Simulation summary

| Compound | Space group | Case | Method | Remark | Result |
|---|---|---|---|---|---|
| Zr₆Al₂GaC₃ | C2/m, No. 12 | -1% biaxial strain in the (001) plane | MS0 | - | density of states within about 0.4 eV of the Fermi level 0.355 states/eV per atom |
| LaF₂I | R3̄m, No. 166 | - | r²SCAN+D3(BJ) | - | volume 22.2 Å³ per atom |
| Sc₃PtIn₂ | P4/mmm, No. 123 | - | BLYP | doubtful | density of states within about 0.2 eV of the Fermi level 0.756 states/eV per atom |
| Rb₂CdGeSe₄ | I4̄2m, No. 121 | on the lattice of K2CdGeSe4 | PBEsol | - | lowest optical phonon at the zone centre (negative if imaginary) 53.86 cm⁻¹; mean electronic relative permittivity 6.054; long-wavelength refractive index (mean over directions) 2.460; birefringence (extraordinary less ordinary index) 0.343 |